Calculated properties

LiInS2 (Pna21), neutral In vacancy, In-rich
functional: r²SCAN+rVV10
defect formation energy: 5.38 eV

BaIrAl (#129)
functional: r²SCAN+rVV10
net spin moment: 0.00 μB per atom

Ta2OsAu (#129)
functional: r2SCAN
net spin moment: 0.00 μB per atom

ordered KBiTe0.8S1.2 (#2)
functional: HSE06
calculated min. direct gap: 1.81 eV
calculated electronic band gap E_g with SOC included: 0.94 eV

AlGeTe (P-3m1)
functional: HSE06
calculated min. direct gap: 1.56 eV
calculated electronic band gap E_g with SOC included: 1.23 eV

Ni2Pd4Cu3In3 (#139)
functional: r2SCAN
volume: 14.5 Å^3/atom

K2Hg (#194), (11-20) face
functional: r²SCAN+rVV10
work function Φ: 2.23 eV

NaSbO2(OH)2 (#14)
functional: r²SCAN+rVV10
calculated electronic band gap: 2.69 eV

PdSe (P42/mmc), (103) surface
functional: r2SCAN
work function Φ: 5.00 eV

Li3Rh3Pd2In2 (#166), (11-20) face
functional: r2SCAN
work function Φ: 4.25 eV

Mg24HgZn7O32 (P4/mmm)
functional: r2SCAN
modulus of elasticity in shear: 111 GPa
Young's modulus of elasticity: 273 GPa

Pd8CuAg5Hg2 (#12)
functional: r2SCAN
bulk modulus B: 141 GPa